DFT results

formula & functional & remark & result \\
\hline
cubic TiCoSb(110) on top of tetragonal CuGaSe$_{2}$(101) & r2SCAN+rVV10 & - & work of separation per unit area 1.35 J/m²; shortest nearest-neighbour distance across the interface 2.28 Å; interfacial dipole -0.520 eV \\
monoclinic AlGa$_{3}$N$_{4}$(010) [wurtzite (11-20)] on top of cubic GaAs(110) & r2SCAN+rVV10 & - & work of separation per unit area 1.08 J/m²; shortest nearest-neighbour distance across the interface 1.94 Å; interfacial dipole -0.138 eV \\
γ′-Cu$_{3}$Al(100) on top of cubic YPt$_{3}$(111) & r2SCAN+rVV10 & - & work of separation per unit area 3.43 J/m²; shortest nearest-neighbour distance across the interface 2.40 Å; contact potential difference 0.562 eV \\
orthorhombic GeSe(001) on top of tetragonal AlInP$_{2}$(001) [zincblende (100)] & r2SCAN+rVV10 & - & work of separation per unit area 0.687 J/m²; shortest nearest-neighbour distance across the interface 2.34 Å; interfacial dipole -0.0833 eV \\
cubic Y$_{2}$O$_{3}$(110) on top of cubic SnTe(110) & r2SCAN+rVV10 & - & work of separation per unit area 0.794 J/m²; shortest nearest-neighbour distance across the interface 2.10 Å; interfacial dipole -1.83 eV \\
pyrite-type PtAs$_{2}$(100) on top of cubic BaSnO$_{3}$(110), coincidence cell 3 & r2SCAN+rVV10 & - & work of separation per unit area 1.18 J/m²; shortest nearest-neighbour distance across the interface 1.82 Å; interfacial dipole 0.610 eV \\
P63/mmc MnAs(10-11) on Pbcn W2C(010) & r2SCAN+rVV10 & - & work of separation per unit area 3.75 J/m²; shortest nearest-neighbour distance across the interface 1.99 Å; contact potential difference -1.23 eV \\
film of VNi₃(001) [I4/mmm] on BaNiO₃(112̄0) [P6₃/mmc] & r2SCAN+rVV10 & this method failed a lab check: work of separation & work of separation per unit area 4.20 J/m² \\
hexagonal YCu$_{5}$(0001) on top of fluorite CaF$_{2}$(111) & r2SCAN+rVV10 & this method failed a lab check: work of separation & work of separation per unit area 0.768 J/m² \\
Ag(001)/ZnO(10−10) interface & r2SCAN+rVV10 & this method failed a lab check: a work of adhesion's change between two substrates & interface separation energy 1.23 J/m²; adhesion work (no more than twice the surface energy of the metal) 1.23 J/m²; Young contact angle θ$_{Y}$ 92.9 degrees \\
cubic BP(100) on top of hexagonal CdSe(10-10) & r2SCAN+rVV10 & - & work of separation per unit area 1.52 J/m²; shortest nearest-neighbour distance across the interface 2.04 Å; interfacial dipole 0.797 eV \\
hexagonal NbSi$_{2}$(10-11) on top of fcc Cu(110), coincidence cell 4 & r2SCAN+rVV10 & - & work of separation per unit area 3.34 J/m²; shortest nearest-neighbour distance across the interface 2.25 Å; contact potential difference 0.480 eV \\